Calculated properties

According to r2SCAN, PdZn2In (Cmcm) has an occupation n_4d per Pd atom of 9.5, an occupied Pd 4d band center relative to the Fermi level of -3.52 eV, an occupation n_3d per Zn atom of 10, an occupied Zn 3d band center relative to the Fermi level of -7.45 eV, an occupation n_5s per In atom of 1.4 and an occupied In 5s band center relative to the Fermi level of -5.67 eV.
At the r2SCAN level, rhombohedral Y2Ni16Ga (R3m) shows an occupation n_4p per Ga atom of 2.6 and an occupied Ga 4p band center relative to the Fermi level of -4.50 eV.
At the r²SCAN+rVV10 level, orthorhombic La4As3F (Cmmm) shows an occupation n_5d per La atom of 2.0, an occupied La 5d band center relative to the Fermi level of -2.69 eV, an occupation n_4f per La atom of 0.2, an occupied La 4f band center relative to the Fermi level of -2.03 eV, an occupation n_4s per As atom of 1.4 and an occupied As 4s band center relative to the Fermi level of -10.51 eV.
At the r²SCAN+rVV10 level, triclinic Y10B2Br15 (P-1) shows an occupation n_4d per Y atom of 1.8, an occupied Y 4d band center relative to the Fermi level of -3.16 eV, an occupation n_2p per B atom of 2.7, an occupied B 2p band center relative to the Fermi level of -1.67 eV, an occupation n_4p per Br atom of 5.3 and an occupied Br 4p band center relative to the Fermi level of -5.37 eV.
At the r2SCAN level, triclinic Hf13S24 (P-1) shows an occupation n_5d per Hf atom of 2.7, an occupation n_3p per S atom of 4.6 and an occupied S 3p band center relative to the Fermi level of -4.15 eV.
At the r²SCAN+rVV10 level, Y2In3PaTe6 (C2/m) shows an occupation n_4d per Y atom of 1.9, an occupation n_5s per In atom of 1.9, an occupied In 5s band center relative to the Fermi level of -4.40 eV, an occupation n_5p per In atom of 1.1, an occupation n_6d per Pa atom of 2.4 and an occupation n_5f per Pa atom of 2.0.
At the r2SCAN level, Y2Rh3Ir (R-3m) shows an occupation n_4d per Y atom of 2.0, an occupied Y 4d band center relative to the Fermi level of -2.68 eV, an occupation n_4d per Rh atom of 8.3, an occupied Rh 4d band center relative to the Fermi level of -2.65 eV, an occupation n_5d per Ir atom of 8.0 and an occupied Ir 5d band center relative to the Fermi level of -2.86 eV.
At the r2SCAN level, orthorhombic CaBiVO5 (Pbca) shows an occupation n_6s per Bi atom of 1.7, a mean energy of the filled bismuth 6s states measured from the valence band edge of -7.59 eV, an occupation n_6p per Bi atom of 1.4, a mean energy of the filled bismuth 6p states measured from the valence band edge of -3.02 eV, an occupation n_3d per V atom of 2.9 and a mean energy of the filled vanadium 3d states measured from the valence band edge of -3.02 eV.